First-principles data

Compound, Symmetry, Case, Method, Remark, Result
CoRuZrSc(1 1 0) slab, P4mm, film thickness 9.0 Å, mBEEF, doubtful, largest atomic spin magnetic moment 1.309 Bohr magnetons
Bi2Mg2Ba(1 0 1) slab, I4/mmm, film thickness 8.8 Å, HISS, -, calculated minimum direct band gap 1.437 eV
Sc4S5Se(0 1 0) slab, C2/m, film thickness 7.4 Å, HSE06, -, nearest-neighbor distance averaged over all atoms 2.459 angstrom; separation of the film's two opposite outermost atomic planes 6.686 angstrom; shortest nearest-neighbor distance 2.358 angstrom
Zn2CdSe3, P2_1/m, "atomically thin sheet, thickness of 2 layers", rVV10, -, energy of cleavage 0.43 J/m²
GaRuHf, P-62m, -, r2SCAN, -, ΔEf -0.71 eV atom⁻¹
ZrSi2, C2/c, "Sr_Zr, site fraction 1/10", HSE06, -, density of states within about 0.4 eV of the Fermi energy 0.161 states/eV per atom
ZnAg2GeTe4, I-4, -, PBEsol, -, calculated largest spacing between adjacent energy levels near the Fermi level 0.483 eV; calculated electronic gap between occupied and empty levels 0.000 eV
SrSiV2O8(10-10) slab, P-3, film thickness 9.2 Å, r2SCAN, -, E_vac − E_VBM 8.67 eV
Zr4CrZn3, P4/mmm, -, PBEsol, without LO-TO splitting, maximum zone-center phonon frequency (no LO-TO splitting) 223 1/cm
PdLaSiGe, Amm2, -, SCAN+rVV10, -, density of states within about 0.4 eV of the Fermi energy 0.389 states/eV per atom
Al11Ti5, Pmm2, -, PBEsol, -, ΔEf -0.19 eV atom⁻¹
Bi2Sb4SeTe8, C2/m, "atomically thin sheet, thickness of 2 layers", r2SCAN+D4, -, E_vac − E_VBM 4.97 eV